First-principles data

Task: estimate the r²SCAN result for DyZn2 in Imma, no. 74.
Answer: Dy a-axis RMS displacement at 298 K 0.092 Å, r.m.s. amplitude of vibration of dysprosium parallel to the b axis at 298 K 0.084 Å, square root of the c-axis mean-square displacement (MSD) of Dy at 298 K 0.096 Å, Zn a-axis RMS displacement at 298 K 0.085 Å, r.m.s. amplitude of vibration of zinc parallel to the b axis at 298 K 0.113 Å and square root of the c-axis mean-square displacement (MSD) of Zn at 298 K 0.087 Å

Task: estimate the r²SCAN+U and HSE06 result for GaCrMoO6 in P4_2nm, no. 102 (remark: signs depend on the cell's orientation).
Answer: e15 coefficient -0.52 C m⁻², e31 coefficient -0.31 C m⁻² and e33 coefficient -0.03 C m⁻²

Task: estimate the HSE06 + spin-orbit coupling result for electrons in alpha-NaFeO2-type KBiS2.
Answer: (S²σ/τ)_max at T = 300 K 4.0 ×10¹⁰ W/(m K² s), (S²σ/τ)_max at T = 600 K 11 ×10¹⁰ W/(m K² s) and (S²σ/τ)_max at T = 900 K 17 ×10¹⁰ W/(m K² s)

Task: estimate the r²SCAN result for α-RuP4 (evaluated at temperature T = 600 K).
Answer: median mean free path of heat-carrying phonons 38 nm, median group velocity of heat-carrying phonons 4.2 km s⁻¹ and τ_median of heat-conducting phonons 7.9 ps